Computed values

crystal & space group & system & theory & average DOS within approximately ±0.4 eV of the Fermi level [states/eV per atom] & spin polarization near the Fermi level [%] & cell spin magnetic moment [μB] & highest spin moment of any atom [μB] \\
\hline
Ga$_2$NiRh$_3$ & P4/mmm, #123 & Ge on the Ga site, 1/8 substitution & PBEsol & 0.851 & -39.36 & 5.358 & 0.781 \\